Calculated properties

compound	symmetry	functional	remark	result
pyr-F$_3$Fe	-	r2SCAN+U	not an altermagnet	maximum spin polarization of the current over all directions 0.00 %; maximum altermagnetic splitting ΔE$_{max}$ 0.00 eV; average altermagnetic spin splitting 0.000 eV
Mg3Ti3O8	C2/m	r2SCAN+U	not an altermagnet	maximum spin polarization of the current over all directions 0.00 %; maximum altermagnetic splitting ΔE$_{max}$ 0.00 eV; average altermagnetic spin splitting 0.000 eV
tetragonal Cu$_4$Nd$_2$O$_8$Pd	No. 123	DFT-r2SCAN	-	maximum spin polarization of the current over all directions 1 %; maximum altermagnetic splitting ΔE$_{max}$ 0.78 eV; average altermagnetic spin splitting 0.064 eV; energy of the lowest non-altermagnetic order relative to the lowest altermagnetic order 28.7 meV per magnetic atom
monoclinic Cr$_6$Li$_5$O$_{12}$	No. 15	r2SCAN+U	-	maximum spin polarization of the current over all directions 51 %; maximum altermagnetic splitting ΔE$_{max}$ 0.26 eV; average altermagnetic spin splitting 0.041 eV; energy of the lowest non-altermagnetic order relative to the lowest altermagnetic order 0.2 meV per magnetic atom
Y2CoNi	I41md	DFT-r2SCAN	-	maximum spin polarization of the current over all directions 23 %; maximum altermagnetic splitting ΔE$_{max}$ 0.44 eV; average altermagnetic spin splitting 0.096 eV; energy of the lowest non-altermagnetic order relative to the lowest altermagnetic order 4.2 meV per magnetic atom
tetragonal BaClO$_2$	No. 115	DFT-r2SCAN	not an altermagnet	maximum spin polarization of the current over all directions 0.00 %; maximum altermagnetic splitting ΔE$_{max}$ 0.00 eV; average altermagnetic spin splitting 0.000 eV
MoSbO4	Cc	r2SCAN+U	not an altermagnet	maximum spin polarization of the current over all directions 0.00 %; maximum altermagnetic splitting ΔE$_{max}$ 0.00 eV; average altermagnetic spin splitting 0.000 eV
Ba2Ru3O8	C2/m	DFT-r2SCAN	not an altermagnet	maximum spin polarization of the current over all directions 0.00 %; maximum altermagnetic splitting ΔE$_{max}$ 0.00 eV; average altermagnetic spin splitting 0.000 eV
CuSiO3	C2/c	r2SCAN+U	not an altermagnet	maximum spin polarization of the current over all directions 0.00 %; maximum altermagnetic splitting ΔE$_{max}$ 0.00 eV; average altermagnetic spin splitting 0.000 eV
monoclinic FeO$_5$PV	No. 15	r2SCAN+U	not an altermagnet	maximum spin polarization of the current over all directions 0.00 %; maximum altermagnetic splitting ΔE$_{max}$ 0.00 eV; average altermagnetic spin splitting 0.000 eV
tetragonal CFeTh	No. 131	DFT-r2SCAN	-	maximum spin polarization of the current over all directions 0.00 %; maximum altermagnetic splitting ΔE$_{max}$ 0.00 eV; average altermagnetic spin splitting 0.000 eV; energy of the lowest non-altermagnetic order relative to the lowest altermagnetic order -361.9 meV per magnetic atom
VAsO4	Pnma	r2SCAN+U	-	maximum spin polarization of the current over all directions 0.00 %; maximum altermagnetic splitting ΔE$_{max}$ 0.00 eV; average altermagnetic spin splitting 0.000 eV; energy of the lowest non-altermagnetic order relative to the lowest altermagnetic order -0.9 meV per magnetic atom
AgOF	P-1	DFT-r2SCAN	not an altermagnet	maximum spin polarization of the current over all directions 0.00 %; maximum altermagnetic splitting ΔE$_{max}$ 0.00 eV; average altermagnetic spin splitting 0.000 eV
tetragonal Cr$_2$O$_4$Zr	No. 88	DFT-r2SCAN	not an altermagnet	maximum spin polarization of the current over all directions 0.00 %; maximum altermagnetic splitting ΔE$_{max}$ 0.00 eV; average altermagnetic spin splitting 0.000 eV
tetragonal Al$_3$Co$_2$	No. 139	DFT-r2SCAN	not an altermagnet	maximum spin polarization of the current over all directions 0.00 %; maximum altermagnetic splitting ΔE$_{max}$ 0.00 eV; average altermagnetic spin splitting 0.000 eV
wurtzite MnO	-	r2SCAN+U	-	maximum spin polarization of the current over all directions 0.00 %; maximum altermagnetic splitting ΔE$_{max}$ 0.00 eV; average altermagnetic spin splitting 0.000 eV; energy of the lowest non-altermagnetic order relative to the lowest altermagnetic order -46.0 meV per magnetic atom